Relaxed structures from a DFT study of Ti substituting for Al at the coincidence interface of RuAl(110) with Si-terminated 3C-SiC(111)

They can include metastable forms and reference structures, such as a clean host or a free molecule. Learned potentials proposed many of the starting structures, and made any amorphous part.

A periodic cell (Al77C80Ru78Si80Ti), relaxed in r2SCAN with the first 66 atoms held:
316
Lattice="-8.9482 8.4365 0 -5.9655 -12.6547 0 -0.5415 -0.1772 22.9711" pbc="T T T"
Si -8.289 -10.577 20.204
Si -5.266 -9.76 20.234
Si -10.53 -8.459 20.198
Si -4.512 -6.818 20.2
Si -12.781 -6.377 20.186
Si -9.772 -5.571 20.23
Si -6.78 -4.674 20.187
Si -14.988 -4.277 20.176
Si -3.815 -3.89 20.176
Si -11.979 -3.455 20.225
Si -9.026 -2.583 20.207
Si -6.049 -1.75 20.206
Si -3.044 -0.958 20.249
Si -11.249 -0.465 20.199
Si -8.294 0.38 20.213
Si -5.274 1.254 20.211
Si -10.504 2.497 20.154
Si -7.533 3.328 20.23
Si -9.776 5.386 20.202
Si -7.515 -7.658 20.253
C -7.003 -9.369 20.807
C -9.242 -7.257 20.842
C -3.278 -5.556 20.793
C -11.516 -5.171 20.834
C -8.513 -4.281 20.769
C -5.529 -3.414 20.829
C -2.553 -2.675 20.818
C -10.742 -2.168 20.755
C -12.961 -0.067 20.777
C -10.011 0.809 20.804
C -7.011 1.589 20.839
C -9.258 3.713 20.79
C -6.299 4.602 20.774
C -8.579 6.693 20.828
C -6.235 -6.356 20.936
C -13.73 -3.068 20.883
C -7.768 -1.312 20.882
C -4.812 -0.457 20.858
C -1.851 0.372 20.894
C -4.04 2.533 20.858
Ru -6.372 -0.106 22.499
Ru -6.388 -4.475 22.636
Ru -15.377 -4.432 22.608
Ru -3.488 -0.151 22.619
Ru -9.481 -8.559 22.699
Ru -6.478 -8.618 22.744
Ru -3.326 -4.41 22.695
Ru -9.369 -4.341 22.678
Ru -9.439 -0.077 22.74
Al -11.008 1.851 22.734
Al -10.937 -6.439 22.801
Ru -12.351 -4.352 22.76
Al -4.968 -2.362 22.795
Al -2.024 -2.256 22.817
Al -10.909 -2.214 22.808
Al -7.884 -2.237 22.832
Al -7.847 1.945 22.787
Ru -6.439 4.141 22.818
Al -7.944 6.161 22.79
Al -7.885 -10.7 22.891
Al -7.975 -6.51 22.857
Al -4.991 -6.472 22.894
Al -13.923 -2.303 22.874
Ru -12.575 -0.149 22.872
Al -4.851 2.02 22.853
Ru -9.382 3.953 22.886
Al -7.368 -4.181 1.83
Al -4.387 -4.201 1.838
Ru -5.878 -2.083 1.835
Ru -8.899 2.185 1.817
Ru -8.883 6.324 1.835
Ru -5.902 -10.543 1.91
Al -10.319 -8.408 1.905
Al -7.412 -8.406 1.862
Ru -11.856 -6.3 1.897
Ru -8.896 -6.268 1.89
Ru -5.916 -6.3 1.931
Al -13.357 -4.2 1.899
Al -10.401 -4.166 1.91
Ru -11.871 -2.055 1.889
Ru -8.867 -2.082 1.859
Ru -2.932 -2.06 1.863
Al -10.329 0.023 1.907
Al -7.373 0.031 1.862
Al -4.419 0.022 1.852
Al -1.395 0.003 1.888
Ru -11.868 2.107 1.899
Ru -5.876 2.13 1.851
Ru -2.889 2.1 1.9
Al -4.475 -8.418 1.986
Al -10.452 4.259 1.955
Al -7.348 4.252 1.99
Al -7.365 -10.538 4.032
Ru -8.858 -8.418 3.987
Ru -5.92 -8.419 4.023
Al -10.368 -6.3 4.01
Al -7.395 -6.294 4.014
Al -4.403 -6.305 4.038
Ru -14.839 -4.208 3.995
Ru -11.876 -4.194 3.997
Ru -8.871 -4.18 3.967
Ru -5.886 -4.183 3.96
Ru -2.941 -4.19 4.005
Al -13.355 -2.079 4.037
Al -10.377 -2.073 3.994
Al -7.38 -2.073 3.981
Al -4.393 -2.076 4.004
Al -1.423 -2.09 4.002
Ru -11.86 0.034 4.017
Ru -8.874 0.043 3.981
Ru -5.893 0.026 3.963
Ru -2.902 0.015 3.985
Al -10.382 2.141 3.992
Al -7.408 2.139 3.962
Al -4.385 2.127 3.982
Ru -8.898 4.241 4.006
Ru -5.876 4.237 4
Al -7.402 6.34 3.994
Al -10.357 -8.409 6.072
Al -7.376 -8.422 6.112
Al -4.407 -8.402 6.119
Ru -11.883 -6.297 6.103
Ru -8.861 -6.297 6.105
Ru -5.899 -6.303 6.144
Al -13.369 -4.186 6.11
Al -10.367 -4.188 6.055
Al -7.383 -4.18 6.052
Al -4.4 -4.192 6.112
Ru -11.858 -2.068 6.146
Ru -8.894 -2.069 6.091
Ru -5.882 -2.085 6.099
Al -10.374 0.038 6.106
Al -7.389 0.031 6.08
Al -4.387 0.014 6.067
Al -1.414 0.017 6.115
Ru -5.899 2.131 6.054
Ru -2.901 2.113 6.105
Ru -8.905 2.151 6.112
Al -7.397 4.24 6.074
Al -10.385 4.25 6.119
Ru -8.883 6.343 6.149
Ru -5.885 -10.523 6.166
Ru -2.892 -2.088 6.156
Ru -11.855 2.152 6.156
Ru -8.885 -4.191 8.136
Al -7.399 -2.088 8.12
Al -4.429 2.135 8.098
Al -7.389 -10.538 8.241
Ru -8.873 -8.422 8.165
Al -10.344 -6.295 8.153
Ru -14.851 -4.22 8.248
Ru -11.839 -4.188 8.171
Ru -5.926 -4.236 8.19
Al -10.385 -2.054 8.242
Al -4.378 -2.138 8.24
Ru -8.883 0.04 8.211
Ru -5.851 -0.004 8.161
Ru -2.93 -0.017 8.245
Ru -11.866 0.097 8.25
Ti -7.363 2.124 8.179
Ru -8.867 4.286 8.24
Ru -5.913 4.278 8.158
Ru -5.891 -8.379 8.256
Al -7.409 -6.322 8.273
Al -4.417 -6.292 8.298
Ru -2.895 -4.192 8.279
Al -13.317 -2.064 8.281
Al -1.425 -2.08 8.347
Al -10.348 2.156 8.32
Al -7.393 6.388 8.287
Al -10.387 -8.387 10.109
Al -7.433 -8.498 10.195
Al -7.502 -4.205 10.175
Al -4.514 -4.199 10.16
Al -13.244 -4.113 10.189
Al -10.3 -4.075 10.197
Al -10.393 0.087 10.247
Al -7.267 0.066 10.202
Al -10.252 4.21 10.236
Al -7.344 4.268 10.213
Al -4.417 -8.428 10.286
Ru -11.81 -6.29 10.35
Ru -5.985 -2.104 10.253
Ru -8.808 -2.044 10.299
Al -4.431 -0.133 10.29
Al -1.483 0.054 10.261
Ru -5.686 2.114 10.343
Ru -2.998 2.108 10.332
Ru -5.874 -10.536 10.365
Ru -9.032 -6.286 10.372
Ru -11.802 -2.05 10.455
Ru -8.761 2.085 10.544
Ru -11.962 2.228 10.659
Ru -6.074 -6.291 10.821
Ru -8.819 6.544 10.783
Ru -2.893 -2.298 10.856
Si -10.415 2.407 12.543
Si -8.305 -10.543 12.601
Si -5.368 -9.773 12.586
Si -4.513 -6.833 12.611
Si -12.741 -6.392 12.556
Si -9.755 -5.516 12.575
Si -15.013 -4.202 12.625
Si -12.003 -3.301 12.615
Si -9.047 -2.541 12.627
Si -6.078 -1.659 12.577
Si -11.323 -0.588 12.638
Si -5.361 1.318 12.634
Si -7.623 3.24 12.615
Si -10.578 -8.519 12.666
Si -7.595 -7.585 12.65
Si -6.794 -4.634 12.675
Si -3.859 -3.784 12.651
Si -3.127 -0.781 12.708
Si -8.337 0.476 12.66
Si -9.816 5.431 12.668
C -3.288 -5.511 13.136
C -6.29 -6.356 13.203
C -11.516 -5.068 13.193
C -2.593 -2.524 13.218
C -8.529 6.713 13.175
C -7.077 -9.281 13.285
C -9.326 -7.22 13.28
C -8.53 -4.245 13.284
C -5.563 -3.374 13.288
C -13.757 -2.993 13.306
C -7.799 -1.254 13.274
C -4.849 -0.395 13.294
C -13.046 -0.08 13.276
C -1.827 0.418 13.29
C -10.083 0.74 13.309
C -9.327 3.757 13.302
C -6.355 4.567 13.25
C -10.737 -2.176 13.407
C -7.067 1.646 13.391
C -4.067 2.499 13.353
Si -3.305 -5.543 15.109
Si -11.523 -5.096 15.121
Si -6.323 4.587 15.15
Si -8.543 6.702 15.134
Si -7.065 -9.302 15.171
Si -9.298 -7.215 15.176
Si -6.292 -6.374 15.154
Si -8.539 -4.25 15.168
Si -5.565 -3.396 15.168
Si -13.765 -2.991 15.175
Si -2.601 -2.552 15.163
Si -10.765 -2.16 15.232
Si -7.801 -1.282 15.169
Si -4.832 -0.423 15.179
Si -13.028 -0.062 15.161
Si -1.833 0.404 15.178
Si -10.048 0.774 15.179
Si -7.057 1.653 15.224
Si -4.065 2.501 15.213
Si -9.307 3.75 15.171
C -5.042 -5.11 15.736
C -6.551 -10.998 15.798
C -8.781 -8.89 15.83
C -5.803 -8.057 15.793
C -11.039 -6.79 15.767
C -8.028 -5.955 15.774
C -13.268 -4.697 15.761
C -10.272 -3.864 15.818
C -7.29 -2.986 15.794
C -4.317 -2.131 15.785
C -12.516 -1.742 15.814
C -1.332 -1.311 15.761
C -9.521 -0.893 15.832
C -6.55 -0.038 15.836
C -3.56 0.802 15.825
C -11.784 1.215 15.769
C -8.808 2.06 15.804
C -5.805 2.918 15.823
C -11.048 4.181 15.751
C -8.055 5.014 15.773
Si -6.547 -11 17.686
Si -8.779 -8.888 17.712
Si -5.793 -8.067 17.698
Si -11.031 -6.795 17.671
Si -8.027 -5.96 17.685
Si -5.045 -5.118 17.652
Si -13.261 -4.693 17.665
Si -10.271 -3.857 17.704
Si -7.288 -2.993 17.682
Si -4.313 -2.151 17.685
Si -12.506 -1.739 17.696
Si -1.331 -1.322 17.68
Si -9.522 -0.888 17.698
Si -6.546 -0.035 17.711
Si -3.56 0.802 17.708
Si -11.771 1.209 17.666
Si -8.787 2.056 17.685
Si -5.798 2.922 17.696
Si -11.036 4.168 17.66
Si -8.045 5.004 17.676
C -8.277 -10.594 18.324
C -5.287 -9.769 18.322
C -10.517 -8.472 18.303
C -7.511 -7.633 18.34
C -4.551 -6.798 18.301
C -12.776 -6.38 18.291
C -9.769 -5.553 18.319
C -6.772 -4.697 18.286
C -15.006 -4.266 18.29
C -3.816 -3.849 18.277
C -12.017 -3.444 18.313
C -9.009 -2.584 18.314
C -6.039 -1.733 18.321
C -3.064 -0.9 18.337
C -11.256 -0.472 18.292
C -8.278 0.369 18.325
C -5.286 1.231 18.328
C -10.526 2.474 18.272
C -7.534 3.31 18.313
C -9.78 5.421 18.288

A periodic cell (Al77C80Ru78Si80Ti), relaxed in r2SCAN with the first 66 atoms held:
316
Lattice="-8.9482 8.4365 0 -5.9655 -12.6547 0 -0.5415 -0.1772 22.9711" pbc="T T T"
Si -8.289 -10.577 20.204
Si -5.266 -9.76 20.234
Si -10.53 -8.459 20.198
Si -4.512 -6.818 20.2
Si -12.781 -6.377 20.186
Si -9.772 -5.571 20.23
Si -6.78 -4.674 20.187
Si -14.988 -4.277 20.176
Si -3.815 -3.89 20.176
Si -11.979 -3.455 20.225
Si -9.026 -2.583 20.207
Si -6.049 -1.75 20.206
Si -3.044 -0.958 20.249
Si -11.249 -0.465 20.199
Si -8.294 0.38 20.213
Si -5.274 1.254 20.211
Si -10.504 2.497 20.154
Si -7.533 3.328 20.23
Si -9.776 5.386 20.202
Si -7.515 -7.658 20.253
C -7.003 -9.369 20.807
C -9.242 -7.257 20.842
C -3.278 -5.556 20.793
C -11.516 -5.171 20.834
C -8.513 -4.281 20.769
C -5.529 -3.414 20.829
C -2.553 -2.675 20.818
C -10.742 -2.168 20.755
C -12.961 -0.067 20.777
C -10.011 0.809 20.804
C -7.011 1.589 20.839
C -9.258 3.713 20.79
C -6.299 4.602 20.774
C -8.579 6.693 20.828
C -6.235 -6.356 20.936
C -13.73 -3.068 20.883
C -7.768 -1.312 20.882
C -4.812 -0.457 20.858
C -1.851 0.372 20.894
C -4.04 2.533 20.858
Ru -6.372 -0.106 22.499
Ru -6.388 -4.475 22.636
Ru -15.377 -4.432 22.608
Ru -3.488 -0.151 22.619
Ru -9.481 -8.559 22.699
Ru -6.478 -8.618 22.744
Ru -3.326 -4.41 22.695
Ru -9.369 -4.341 22.678
Ru -9.439 -0.077 22.74
Al -11.008 1.851 22.734
Al -10.937 -6.439 22.801
Ru -12.351 -4.352 22.76
Al -4.968 -2.362 22.795
Al -2.024 -2.256 22.817
Al -10.909 -2.214 22.808
Al -7.884 -2.237 22.832
Al -7.847 1.945 22.787
Ru -6.439 4.141 22.818
Al -7.944 6.161 22.79
Al -7.885 -10.7 22.891
Al -7.975 -6.51 22.857
Al -4.991 -6.472 22.894
Al -13.923 -2.303 22.874
Ru -12.575 -0.149 22.872
Al -4.851 2.02 22.853
Ru -9.382 3.953 22.886
Al -7.369 -4.184 1.83
Al -4.389 -4.203 1.838
Ru -5.88 -2.085 1.833
Ru -8.9 2.181 1.82
Ru -8.882 6.322 1.832
Ru -5.904 -10.547 1.909
Al -10.321 -8.411 1.906
Al -7.414 -8.409 1.864
Ru -11.859 -6.303 1.898
Ru -8.898 -6.27 1.889
Ru -5.917 -6.303 1.93
Al -13.359 -4.201 1.898
Al -10.403 -4.17 1.909
Ru -11.871 -2.059 1.89
Ru -8.871 -2.085 1.855
Ru -2.932 -2.063 1.86
Al -10.331 0.021 1.906
Al -7.374 0.028 1.861
Al -4.421 0.019 1.853
Al -1.398 0.002 1.889
Ru -11.866 2.105 1.905
Ru -5.877 2.127 1.854
Ru -2.895 2.097 1.906
Al -4.476 -8.42 1.985
Al -7.349 4.247 1.988
Al -10.454 4.254 1.954
Al -7.37 -10.542 4.034
Ru -8.864 -8.425 3.989
Ru -5.923 -8.423 4.023
Al -10.372 -6.304 4.011
Al -7.4 -6.3 4.013
Al -4.406 -6.311 4.037
Ru -14.844 -4.21 3.995
Ru -11.879 -4.198 3.997
Ru -8.876 -4.187 3.966
Ru -5.889 -4.189 3.962
Ru -2.943 -4.193 4.007
Al -13.36 -2.085 4.034
Al -10.379 -2.077 3.996
Al -7.395 -2.079 3.965
Al -4.397 -2.082 3.988
Al -1.413 -2.093 3.983
Ru -11.862 0.031 4.019
Ru -8.878 0.038 3.976
Ru -5.896 0.018 3.963
Ru -2.91 0.009 3.992
Al -10.371 2.137 4.015
Al -7.41 2.135 3.979
Al -4.406 2.123 4.004
Ru -8.899 4.238 3.999
Ru -5.879 4.235 3.997
Al -7.406 6.337 3.997
Al -7.393 -4.194 6.05
Al -10.369 -8.425 6.077
Al -7.382 -8.43 6.114
Al -4.412 -8.406 6.121
Ru -11.886 -6.301 6.102
Ru -8.867 -6.309 6.105
Ru -5.906 -6.31 6.144
Al -13.375 -4.193 6.106
Al -10.37 -4.193 6.052
Al -4.409 -4.203 6.11
Ru -11.867 -2.073 6.142
Ru -8.892 -2.08 6.092
Ru -5.892 -2.099 6.08
Ru -2.879 -2.098 6.129
Al -10.373 0.034 6.107
Al -7.396 0.021 6.076
Al -4.4 0.005 6.078
Al -1.411 0.014 6.114
Ru -8.892 2.143 6.142
Ru -5.922 2.119 6.085
Ru -2.904 2.101 6.108
Al -10.376 4.232 6.113
Al -7.401 4.235 6.068
Ru -5.889 -10.527 6.165
Ru -11.862 2.15 6.157
Ru -8.891 6.338 6.151
Ru -8.892 -4.203 8.133
Al -7.391 -2.094 8.131
Al -4.44 2.133 8.1
Al -7.384 -10.531 8.245
Ru -8.88 -8.438 8.169
Al -10.358 -6.317 8.152
Ru -5.942 -4.262 8.195
Ru -14.855 -4.225 8.247
Ru -11.844 -4.195 8.166
Al -10.392 -2.051 8.227
Ti -4.394 -2.109 8.198
Ru -8.871 0.042 8.204
Ru -5.881 0.015 8.17
Ru -11.874 0.09 8.249
Al -7.383 2.144 8.242
Ru -8.87 4.269 8.237
Ru -5.932 4.259 8.155
Ru -5.897 -8.382 8.26
Al -7.43 -6.342 8.278
Al -4.419 -6.303 8.294
Ru -2.897 -4.205 8.274
Al -13.322 -2.068 8.283
Ru -2.919 -0.005 8.251
Al -10.343 2.139 8.321
Al -7.396 6.377 8.287
Al -1.416 -2.089 8.353
Al -10.409 -8.415 10.104
Al -7.441 -8.51 10.201
Al -7.529 -4.218 10.183
Al -4.511 -4.219 10.162
Al -13.244 -4.121 10.187
Al -10.313 -4.09 10.191
Al -7.294 0.036 10.206
Al -10.388 0.078 10.235
Al -10.251 4.211 10.234
Al -7.352 4.266 10.208
Al -4.423 -8.438 10.288
Ru -11.811 -6.3 10.349
Ru -8.841 -2.056 10.275
Ru -5.994 -2.134 10.287
Al -4.451 -0.143 10.299
Al -1.477 0.046 10.27
Ru -5.722 2.085 10.322
Ru -3.015 2.09 10.339
Ru -5.881 -10.547 10.371
Ru -9.048 -6.309 10.377
Ru -11.806 -2.056 10.457
Ru -8.767 2.082 10.537
Ru -11.956 2.214 10.643
Ru -6.076 -6.294 10.82
Ru -2.892 -2.291 10.843
Ru -8.818 6.535 10.782
Si -10.4 2.407 12.532
Si -8.296 -10.537 12.599
Si -5.364 -9.769 12.587
Si -4.508 -6.826 12.607
Si -12.737 -6.384 12.557
Si -9.749 -5.506 12.58
Si -15.007 -4.192 12.625
Si -3.853 -3.776 12.648
Si -11.998 -3.295 12.618
Si -9.036 -2.533 12.615
Si -6.069 -1.643 12.594
Si -11.318 -0.582 12.638
Si -5.354 1.33 12.625
Si -7.616 3.248 12.615
Si -10.569 -8.49 12.672
Si -7.592 -7.576 12.652
Si -6.788 -4.623 12.674
Si -3.119 -0.776 12.707
Si -8.335 0.483 12.66
Si -9.81 5.434 12.671
C -3.28 -5.505 13.13
C -6.285 -6.348 13.2
C -11.512 -5.061 13.196
C -2.587 -2.519 13.219
C -8.525 6.721 13.175
C -7.073 -9.274 13.285
C -9.317 -7.205 13.291
C -8.524 -4.236 13.284
C -5.555 -3.365 13.29
C -13.751 -2.987 13.309
C -7.794 -1.245 13.277
C -4.838 -0.381 13.297
C -13.042 -0.074 13.274
C -1.822 0.424 13.29
C -10.079 0.744 13.31
C -4.063 2.515 13.342
C -9.32 3.761 13.301
C -6.35 4.575 13.252
C -10.729 -2.17 13.403
C -7.061 1.653 13.386
Si -3.299 -5.538 15.104
Si -11.519 -5.091 15.123
Si -8.54 6.706 15.134
Si -7.061 -9.296 15.172
Si -9.293 -7.207 15.182
Si -6.288 -6.369 15.152
Si -8.534 -4.244 15.167
Si -5.561 -3.39 15.169
Si -13.761 -2.986 15.177
Si -2.597 -2.548 15.164
Si -10.76 -2.155 15.229
Si -7.797 -1.276 15.171
Si -4.827 -0.415 15.181
Si -13.024 -0.057 15.16
Si -1.828 0.409 15.179
Si -10.045 0.778 15.179
Si -7.052 1.658 15.221
Si -4.061 2.51 15.208
Si -9.303 3.753 15.169
Si -6.319 4.592 15.151
C -5.037 -5.105 15.734
C -6.548 -10.993 15.798
C -8.778 -8.884 15.831
C -5.799 -8.052 15.792
C -11.036 -6.785 15.77
C -8.022 -5.948 15.776
C -13.265 -4.693 15.763
C -10.268 -3.859 15.818
C -7.285 -2.981 15.794
C -4.313 -2.125 15.785
C -12.511 -1.737 15.813
C -1.329 -1.307 15.762
C -9.518 -0.888 15.833
C -6.546 -0.032 15.836
C -3.556 0.81 15.824
C -11.781 1.22 15.768
C -8.804 2.064 15.802
C -5.801 2.923 15.821
C -11.044 4.185 15.751
C -8.052 5.018 15.773
Si -6.545 -10.997 17.686
Si -8.777 -8.885 17.712
Si -5.791 -8.064 17.697
Si -11.03 -6.792 17.672
Si -8.024 -5.957 17.686
Si -5.042 -5.116 17.651
Si -13.259 -4.69 17.666
Si -10.269 -3.854 17.704
Si -7.286 -2.99 17.683
Si -4.31 -2.147 17.685
Si -12.504 -1.736 17.696
Si -1.329 -1.32 17.68
Si -9.52 -0.885 17.698
Si -6.544 -0.032 17.711
Si -3.558 0.806 17.707
Si -11.769 1.212 17.665
Si -8.784 2.058 17.684
Si -5.796 2.925 17.695
Si -11.034 4.17 17.66
Si -8.044 5.006 17.676
C -8.275 -10.591 18.324
C -5.285 -9.766 18.321
C -10.515 -8.47 18.303
C -7.51 -7.631 18.34
C -4.549 -6.796 18.3
C -12.774 -6.378 18.292
C -9.767 -5.55 18.319
C -6.77 -4.694 18.287
C -15.004 -4.264 18.291
C -3.814 -3.846 18.276
C -12.015 -3.442 18.313
C -9.007 -2.581 18.315
C -6.037 -1.73 18.321
C -3.062 -0.897 18.336
C -11.254 -0.47 18.292
C -8.276 0.372 18.324
C -5.284 1.233 18.328
C -10.524 2.477 18.272
C -7.532 3.312 18.312
C -9.779 5.423 18.288
